DFT results

formula & symmetry & system & method & result \\
\hline
SrSn(PO₄)₂ & C2/c & O self-interstitial (Oᵢ), in the growth that favours it most & r2SCAN with HSE06 band edges & formation energy with Fermi level at valence band top (charge +2) 1.20 eV; formation energy with Fermi level at valence band top (charge +1) 1.43 eV; formation energy with Fermi level at valence band top (charge 0) 3.10 eV; formation energy with Fermi level at valence band top (charge -1) 6.49 eV; formation energy with Fermi level at valence band top (charge -2) 10.56 eV \\
monoclinic SiAs & - & Ge-on-As substitution (Ge_As), site 4i at 0.33 0 0.33, in the growth that favours it most & r2SCAN+rVV10 with HSE06 band edges & formation energy with Fermi level at valence band top (charge +1) 1.30 eV; formation energy with Fermi level at valence band top (charge 0) 1.12 eV; formation energy with Fermi level at valence band top (charge -1) 1.40 eV \\